{"compound": "LiCa2Fe2N3", "space_group": "C2/c", "method": "r2SCAN", "Fe 3d electron count per atom (filled states)": 6.4, "barycentre of the filled part of the Fe 3d band referenced to the valence band edge Ev [eV]": -3.09, "N 2p electron count per atom (filled states)": 4.5, "barycentre of the filled part of the N 2p band referenced to the valence band edge Ev [eV]": -3.63}
{"compound": "MnAlCm₃S₇", "space_group": "P6₃, no. 173", "method": "r2SCAN", "S 3p electron count per atom (filled states)": 4.7, "barycentre of the filled part of the S 3p band referenced to the valence band edge Ev [eV]": -2.75}
{"compound": "Ca2 Cu2 Sr1", "space_group": "Cmc2₁, no. 36", "method": "r2SCAN+rVV10", "Cu 3d electron count per atom (filled states)": 9.9, "copper 3d band centre (filled states only, Fermi level at zero) [eV]": -3.03}
{"compound": "In2 Ni1 Sr8", "space_group": "C2/m, no. 12", "method": "r2SCAN", "Ni 3d electron count per atom (filled states)": 9.3, "nickel 3d band centre (filled states only, Fermi level at zero) [eV]": -1.30, "In 5s electron count per atom (filled states)": 1.7, "indium 5s band centre (filled states only, Fermi level at zero) [eV]": -5.14, "In 5p electron count per atom (filled states)": 3.4, "indium 5p band centre (filled states only, Fermi level at zero) [eV]": -0.96}
{"compound": "O6 Pb3 Te1", "space_group": "R3̄, no. 148", "method": "r2SCAN", "Pb 6s electron count per atom (filled states)": 1.8, "barycentre of the filled part of the Pb 6s band referenced to the valence band edge Ev [eV]": -5.62, "Pb 6p electron count per atom (filled states)": 0.9, "barycentre of the filled part of the Pb 6p band referenced to the valence band edge Ev [eV]": -3.18, "Te 5s electron count per atom (filled states)": 0.7, "barycentre of the filled part of the Te 5s band referenced to the valence band edge Ev [eV]": -9.76}
{"compound": "Ac2 Ce1 Ni1 O6", "space_group": "C2/m, no. 12", "method": "r2SCAN+U", "Ac 6d electron count per atom (filled states)": 1.1, "barycentre of the filled part of the Ac 6d band referenced to the valence band edge Ev [eV]": -2.91, "Ac 5f electron count per atom (filled states)": 0.4, "barycentre of the filled part of the Ac 5f band referenced to the valence band edge Ev [eV]": -2.43, "O 2p electron count per atom (filled states)": 4.7, "barycentre of the filled part of the O 2p band referenced to the valence band edge Ev [eV]": -2.42}
{"compound": "K8OI3Cl3", "space_group": "R-3m", "method": "r2SCAN+rVV10", "K 3p electron count per atom (filled states)": 6.0, "barycentre of the filled part of the K 3p band referenced to the valence band edge Ev [eV]": -13.73, "O 2p electron count per atom (filled states)": 5.4, "barycentre of the filled part of the O 2p band referenced to the valence band edge Ev [eV]": -0.05, "I 5p electron count per atom (filled states)": 5.7, "barycentre of the filled part of the I 5p band referenced to the valence band edge Ev [eV]": -2.35}
{"compound": "Bi1 Cl1 Mo1 O4", "space_group": "C2/m, no. 12", "method": "r2SCAN", "O 2p electron count per atom (filled states)": 4.8, "barycentre of the filled part of the O 2p band referenced to the valence band edge Ev [eV]": -2.33, "Cl 3p electron count per atom (filled states)": 5.5, "barycentre of the filled part of the Cl 3p band referenced to the valence band edge Ev [eV]": -0.99}
{"compound": "Nb1 Pt12 Sn3", "space_group": "P4/mmm, no. 123", "method": "r2SCAN", "Sn 5p electron count per atom (filled states)": 2.5, "tin 5p band centre (filled states only, Fermi level at zero) [eV]": -5.66}
{"compound": "Ba1 Ga1 Mg3", "space_group": "P2₁/m, no. 11", "method": "r2SCAN", "Ba 5p electron count per atom (filled states)": 6.0, "barium 5p band centre (filled states only, Fermi level at zero) [eV]": -14.06, "Ga 4s electron count per atom (filled states)": 1.7, "gallium 4s band centre (filled states only, Fermi level at zero) [eV]": -6.15, "Ga 4p electron count per atom (filled states)": 3.9, "gallium 4p band centre (filled states only, Fermi level at zero) [eV]": -1.87}
{"compound": "Al4 Ca1 Pd2", "space_group": "P4₂/mnm, no. 136", "method": "r2SCAN", "Pd 4d electron count per atom (filled states)": 9.4, "palladium 4d band centre (filled states only, Fermi level at zero) [eV]": -4.17, "Al 3p electron count per atom (filled states)": 2.3, "aluminum 3p band centre (filled states only, Fermi level at zero) [eV]": -3.79}
{"compound": "LaAlGe", "space_group": "P63/mmc", "method": "r2SCAN", "La 5d electron count per atom (filled states)": 2.3, "lanthanum 5d band centre (filled states only, Fermi level at zero) [eV]": -2.21, "La 4f electron count per atom (filled states)": 0.1, "lanthanum 4f band centre (filled states only, Fermi level at zero) [eV]": -1.93, "Al 3p electron count per atom (filled states)": 2.0, "aluminum 3p band centre (filled states only, Fermi level at zero) [eV]": -3.57}